Computed values

- asymmetric Σ27 35.4° (1 -4 1)/(-11 -4 5) GB in CsCl-type RuAl with Al on Ru sites, antisite coverage 7.06 atoms/nm², most stable arrangement identified: DFT-PBEsol (remark: not checked against measurements; a lower structure may exist; may depend on the cell's size) average segregation energy per antisite atom relative to a substitutional site in bulk RuAl (negative if bound) -0.87 eV